Simulation summary

wurtz-stannite CdLi2S4Si by r2SCAN+rVV10 → net spin moment 0.00 μB/atom
L21 AlNi2Sc by r2SCAN meta-GGA → net spin moment 0.00 μB/atom
CdCsSSbTe2 [Cmc21] by r2SCAN meta-GGA → formation energy -0.69 eV/atom
Cl3FGe [P21/c] by r2SCAN+D4 → formation energy -1.49 eV/atom
Cl3CrTl [P3121] by r2SCAN+U → mass density 4.85 g/cm^3, energy above the convex hull of competing phases 7 meV per atom
TlScS2 [P63/mmc] by r2SCAN+rVV10 → formation energy -1.61 eV/atom
BaCu2P4 [I4/mmm] by r2SCAN meta-GGA → mass density 4.86 g/cm^3, energy above the convex hull of competing phases 46 meV per atom, cohesive energy (E_coh) 3.87 eV/atom, N(EF) 0.27 per eV per atom
Cu2MgO4 [Fd-3m] by r2SCAN+rVV10 → maximum local moment m_max 1.05 Bohr magnetons, saturation magnetic polarisation Js 0.66 T, energy of the lowest non-ferromagnetic order relative to the ferromagnetic state 8 meV per magnetic atom
CaMgTe2 [I-42d] by r2SCAN+rVV10 → mean atomic volume 38.1 Å^3/atom
Mn3NiSe4 [Pmn21] by r2SCAN meta-GGA → net spin moment 0.38 μB/atom
CaGeZn [P63/mmc] by r2SCAN meta-GGA → mean atomic volume 21.6 Å^3/atom
BaK2MnO8V2 [P-3m1] by r2SCAN+U → formation energy -2.60 eV/atom
KRbS [P4/nmm] by r2SCAN meta-GGA → formation energy -1.21 eV/atom
F5HfK [Pnma] by r2SCAN meta-GGA → calculated smallest valence-to-conduction band separation at the same k-point 7.71 eV
SrGdCuTe3 [Cmcm] by r2SCAN meta-GGA → mass density 6.30 g/cm^3, energy above the convex hull of competing phases -18 meV per atom, cohesive energy (E_coh) 4.16 eV/atom
PTlZn [P213] by HSE06 hybrid DFT → calculated energy gap 1.23 eV
Mn5Ni4O14 [P-1] by r2SCAN+U → mean atomic volume 9.7 Å^3/atom
Pd2Ra [Fd-3m] by r2SCAN meta-GGA → net spin moment 0.00 μB/atom
Fe3Li3O12Te2 [P1] by r2SCAN meta-GGA → mean atomic volume 10.4 Å^3/atom
CaIrMnO6 [P-31c] by r2SCAN meta-GGA → formation energy -1.80 eV/atom
Li3Mn2OsO6 [C2/m] by r2SCAN meta-GGA (remark: the magnetic order is undecided) → maximum local moment m_max 3.98 Bohr magnetons, saturation magnetic polarisation Js 0.71 T, unsigned degree of spin polarisation at EF 100 %, energy of the lowest non-ferromagnetic order relative to the ferromagnetic state -145 meV per magnetic atom
Bi2CoTi4 [I4/mcm] by r2SCAN meta-GGA → mean atomic volume 19.3 Å^3/atom
GaLuO6Te [P312] by r2SCANh → mean atomic volume 11.8 Å^3/atom
Cl2OW [C2/m] by r2SCAN+rVV10 → mass density 5.94 g/cm^3, energy above the convex hull of competing phases -15 meV per atom, cohesive energy (E_coh) 4.99 eV/atom, N(EF) 0.26 per eV per atom; vs expt.: Cl2OW (monoclinic): density 5.92 g/cm³
BaMgZnBi2 [Pnma] by HSE06 hybrid DFT → calculated smallest valence-to-conduction band separation at the same k-point 0.59 eV
LuNi2Sc [Fm-3m] by r2SCAN meta-GGA → mass density 8.45 g/cm^3, energy above the convex hull of competing phases 29 meV per atom, cohesive energy (E_coh) 4.85 eV/atom, N(EF) 0.63 per eV per atom
CuScZnZr [P4/nmm] by DFT (PBEsol) → formation energy -0.23 eV/atom
CsF8Re [P4/nmm] by r2SCAN meta-GGA → formation energy -2.49 eV/atom
C9Mo5Ti2V2 [P-6m2] by r2SCAN meta-GGA → maximum local moment m_max 0.62 Bohr magnetons, saturation magnetic polarisation Js 0.00 T, unsigned degree of spin polarisation at EF 0.0 %, energy of the lowest non-ferromagnetic order relative to the ferromagnetic state -11 meV per magnetic atom
AcBiO6Ra2 [R-3] by r2SCANh → formation energy -2.49 eV/atom
Co2Si3Ta2V [Cmc21] by DFT (PBE) → mass density 9.51 g/cm^3, cohesive energy (E_coh) 6.28 eV/atom, N(EF) 0.72 per eV per atom
La3Lu4O12Y [Pm] by PBEsol, quasi-harmonic to first order → mean linear thermal expansivity at room temperature calculated with the PBEsol functional 8.2 ppm/K, DFT-PBEsol average linear TEC in the range 300–1000 K 9.2 ppm/K, PBEsol Grüneisen parameter γ at room temperature 1.50, αV BT (300 K, PBEsol) 3.68 MPa/K